Calculated properties

At the r²SCAN+rVV10 level, CuPd(110) on MoN(10−10) (δ-MoN structure) shows a separation work of 2.49 J m-2, a W_ad (capped at 2γ_metal) of 2.49 J m-2, a θ_c of 74 ° and a film–substrate separation of 1.84 Å. At the r²SCAN+rVV10 with HSE06 band edges level, rhombohedral CuAlO₂(01-12) on top of TaRuSb(110) shows a ΔE_v (film relative to the substrate) of -1.65 eV and a ΔE_c (film relative to the substrate) of 0.60 eV. At the r²SCAN+rVV10 level, hexagonal NbN(10-11)/TaBO₄(100) (remark: this method failed a lab check: work of separation) shows an ideal work of separation (W_sep) of 2.52 J m-2. According to r²SCAN+rVV10 with HSE06 band edges, Zr₃GeO₈(101) covered by TaSi₂(10-10) (remark: this method failed a lab check: a barrier's change between two metals on one substrate) has an electron barrier height of 1.19 eV and a hole barrier height of 4.52 eV.